First-principles data

1. Ca-Nb co-doped h-BN-like GaN (16.7% Ca, 8.33% Nb of cation sites), constrained to be planar, zero pressure, one Ga36Ca8Nb4N48 SQS: r2SCAN (remark: not checked against measurements) E − E_wz 330.6 meV per formula unit
2. zinc-blende-type GaN alloyed with Fe at a cation fraction of 4.17%, zero pressure, one Ga46Fe2N48 SQS: LDA (remark: not checked against measurements) E − E_wz 9.6 meV per formula unit